Simulation summary

We ran HSE06 ΔSCF on r2SCAN+rVV10 geometries on a surface Zn atom (bonded to 4 O; 1.2 Å below the adsorbate-free surface's top heavy atom; one of 3 alike) beside reacted B2H6 (rearranged) on hydroxylated (0001) slab of wurtzite ZnO (bridging OH: 5.6 nm⁻²) (coverage 0.92 per nm²) (remark: its lab check passed, but had no case like this; the slab has an unscreened polarization field; the slab's own field lowers the top's lines by roughly 0.2 eV against the substrate's; its calibration, in a metal, may not carry over; other products may be lower) and found that its Zn 2p3/2 core-level binding energy (CLBE, from the surface's pre-adsorption vacuum level, aligned to one measured peak) is 1024.59 eV.